crystal	case	functional	remark	log10 of the uptake rate on W(110) over that on Si3N4 (150 °C)	log10 of the uptake rate on W(110) over that on Si3N4 (250 °C)	log10 of the uptake rate on W(110) over that on Si3N4 (350 °C)
bare W(110) versus amorphous Si3N4 with 4.3 NH2 and 4.3 NH per nm²	initial uptake of dimethylbis(methylcyclopentadienyl)hafnium with no inhibitor, precursor at 10 Pa	transition-state theory on rev-vdW-DF2//r2SCAN+rVV10 (no better than guessing on published processes)	this method missed its lab check on sticking probabilities; first steps on ideal surfaces, not a film's selectivity; one patch of a glass that a learned potential made; the slab has a lower form; this approach missed its lab check on selectivity; uptake on W(110) may be too high	10.5	9.8	9.4